Computed values

Calculations on C2H4B2O2 (space group C2/c) with GW (G0W0 from r2SCAN) yield a computed bandgap of 6.76 eV.

With r²SCAN, we obtain for Sr₈Cr₇O₂₈(SO₄) (space group P1, #1) a volume of 14.2 Å³/atom.

Calculations on AgMg₂InS₄ (space group Cm, #8) with r²SCAN yield an optical dielectric constant calculated with r2SCAN of 4.96.

With r2SCAN+U+rVV10, we obtain for orthorhombic Ca₃Mn₂O₇ (space group Cmc2₁, #36) a total magnetic moment per atom of 0.00 Bohr magnetons per atom.

Calculations on Mg₂₄Zn₄Ni₃SnO₃₂ (001) (space group I4/mmm, #139) with r²SCAN yield a work function of 3.50 eV.

With r²SCAN, we obtain for Mg₂VO₃ (101̄2) (space group P3̄m1, #164) a r2SCAN-calculated energy of nondissociative adsorption of H₂O of -0.72 eV.

In experiments on the (110) surface of GaAs (F-43m), the ionisation energy is 5.5 eV (zinc blende, single crystal, (110) face, cleaved in UHV) and the electron affinity is 4.07 eV (single crystal, (110) face, photoelectric threshold minus gap). With r²SCAN, we obtain for GaAs (110) an ionisation potential from a semi-local functional of 5.12 eV and an electron affinity (semilocal DFT) of 4.17 eV.

With GGA-PBEsol, we obtain for KTiTaO₅ (space group Pnma, #62) an E_form of -2.86 eV atom⁻¹.